Q: What does r2SCAN give for TaVC2 (space group R-3m)?
A: The formation energy per atom is -0.58 eV atom⁻¹.

Q: What does r2SCAN give for KVB2O6 (space group Cmc21)?
A: The formation energy per atom is -2.50 eV atom⁻¹.

Task: estimate the r2SCAN+rVV10 result for LiGaTe2 (space group R32).
Answer: formation energy per atom -0.55 eV atom⁻¹

Q: What does r2SCAN+rVV10 give for tantalum monosulfide (space group P4/nmm)?
A: The formation energy per atom is -0.75 eV atom⁻¹.

Task: estimate the r2SCAN result for Ni8Ir2Zn8PbTe2 (space group I4/mmm).
Answer: formation energy per atom -0.18 eV atom⁻¹

Task: estimate the PBEsol result for KSr2Si2PN6 (space group P21/c).
Answer: formation energy per atom -1.09 eV atom⁻¹

Task: estimate the r2SCAN+rVV10 result for Tl2BaCdBr2F4 (space group P4/nmm).
Answer: formation energy per atom -2.33 eV atom⁻¹

Task: estimate the r2SCAN+rVV10 result for GdSb17As6TeS35 (space group P1).
Answer: formation energy per atom -0.34 eV atom⁻¹

Task: estimate the r2SCAN result for W2ReGa (space group P4/nmm).
Answer: formation energy per atom -0.06 eV atom⁻¹

Q: What does r2SCAN give for Li2ZnSnS3 (space group R3m)?
A: The formation energy per atom is -0.98 eV atom⁻¹.

Task: estimate the r2SCAN+U result for Ba4La2Fe3CrO12F2 (space group Pmma).
Answer: formation energy per atom -2.92 eV atom⁻¹

Task: estimate the r2SCAN result for La6ThTi4TcSb6O36 (space group P321).
Answer: formation energy per atom -2.75 eV atom⁻¹

Q: What does r2SCAN+rVV10 give for PbZn(BO3)2 (space group P21/c)?
A: The formation energy per atom is -1.96 eV atom⁻¹.

Task: estimate the r2SCAN+rVV10 result for WC-type zirconium monosulfide.
Answer: formation energy per atom -1.91 eV atom⁻¹

Task: estimate the r2SCAN result for La2B4O9 (space group P-1).
Answer: formation energy per atom -3.09 eV atom⁻¹

Task: estimate the r2SCAN result for NaTi6O12 (space group C2/m).
Answer: formation energy per atom -3.22 eV atom⁻¹